First-principles data

zinc blende GaN with Mg on 16.7% of the cation sites and Ge on 16.7% of the cation sites, stress-free, one quasi-random Ga32Mg8Ge8N48 cell
functional: HSE06 on r²SCAN+rVV10 geometries
remark: not checked against measurements
highest occupied level relative to that of the wurtzite phase, aligned at the anions: -0.36 eV
CBM relative to wurtzite CBM (aligned at the anions): -0.04 eV

layered hexagonal (held flat) AlN with B on 8.33% of the cation sites and Y on 8.33% of the cation sites, stress-free, one quasi-random Al40B4Y4N48 cell
functional: HSE06 on r²SCAN+rVV10 geometries
remark: not checked against measurements
highest occupied level relative to that of the wurtzite phase, aligned at the anions: 0.83 eV
CBM relative to wurtzite CBM (aligned at the anions): -0.07 eV

rs-AlN with 16.7 cation% Be and 16.7 cation% Ti, fully relaxed Al32Be8Ti8N48 supercell, one special quasi-random structure
functional: HSE06 on r²SCAN+rVV10 geometries
remark: not checked against measurements
highest occupied level relative to that of the wurtzite phase, aligned at the anions: 0.45 eV
CBM relative to wurtzite CBM (aligned at the anions): -0.39 eV

rs-GaN with 8.33 cation% Li and 8.33 cation% P, fully relaxed Ga40Li4P4N48 supercell, one special quasi-random structure
functional: HSE06 on r²SCAN+rVV10 geometries
remark: not checked against measurements
highest occupied level relative to that of the wurtzite phase, aligned at the anions: -0.44 eV
CBM relative to wurtzite CBM (aligned at the anions): 0.26 eV